compound & symmetry & system & theory & result \\
\hline
orthorhombic MgBe$_{2}$Se$_{3}$ (magnesium beryllium selenide) & Cmc2$_{1}$, No. 36 & (010) slab & the study of adsorption in HSE06+D4 (starting from r2SCAN+rVV10's structures) & O adsorption energy (HSE06+D4) 1.32 eV; S adsorption energy (HSE06+D4) 0.28 eV; oxygen adsorption energy minus sulfur adsorption energy using HSE06 with the D4 dispersion correction 1.04 eV \\
monoclinic Mg$_{3}$TeSe$_{2}$(010) surface & Cc, No. 9 & - & the study of adsorption in HSE06+D4 (starting from r2SCAN+rVV10's structures) & O adsorption energy (HSE06+D4) 1.02 eV; S adsorption energy (HSE06+D4) 0.23 eV; oxygen adsorption energy minus sulfur adsorption energy using HSE06 with the D4 dispersion correction 0.792 eV \\
Ta4CoBe & I422 & (110) surface & the study of adsorption in HSE06+D4 (starting from r2SCAN's structures) & O adsorption energy (HSE06+D4) -2.246 eV \\
orthorhombic Y$_{2}$B$_{4}$C(001) surface & Pbam, No. 55 & - & the study of adsorption in HSE06+D4 (starting from r2SCAN's structures) & O adsorption energy (HSE06+D4) -3.192 eV \\
cubic intermetallic Sc$_{2}$RhIn(110) surface & Fm$\bar{3}$m, No. 225 & - & the study of adsorption in HSE06+D4 (starting from r2SCAN's structures) & O adsorption energy (HSE06+D4) -2.575 eV \\
211 MAX phase Nb$_{2}$AlC(0001) surface & - & - & the study of adsorption in HSE06+D4 (starting from r2SCAN's structures) & O adsorption energy (HSE06+D4) -2.884 eV \\
Ti4SiN3 & P63/mmc & (10-10) surface & the study of adsorption in HSE06+D4 (starting from r2SCAN's structures) & O adsorption energy (HSE06+D4) -1.59 eV \\
rhombohedral Ti$_{3}$N$_{2}$ (titanium nitride) & R$\bar{3}$c, No. 167 & (11$\bar{2}$3) slab & the study of adsorption in HSE06+D4 (starting from r2SCAN's structures) & O adsorption energy (HSE06+D4) -2.87 eV \\
tetragonal HfMoN (hafnium molybdenum nitride) & P4/nmm, No. 129 & (100) slab & the study of adsorption in HSE06+D4 (starting from r2SCAN's structures) & O adsorption energy (HSE06+D4) -2.236 eV \\
beta-WB & Cmcm & (130) surface & the study of adsorption in HSE06+D4 (starting from r2SCAN's structures) & O adsorption energy (HSE06+D4) -1.318 eV \\
orthorhombic cadmium metaniobate(010) surface & Pbcn, No. 60 & - & the study of adsorption in HSE06+D4 (starting from r2SCAN's structures) & O adsorption energy (HSE06+D4) 2.90 eV \\
monoclinic Zr$_{2}$Nb$_{2}$C$_{3}$ (zirconium niobium carbide) & C2/m, No. 12 & (31$\bar{1}$) slab & the study of adsorption in HSE06+D4 (starting from r2SCAN's structures) & O adsorption energy (HSE06+D4) -2.40 eV \\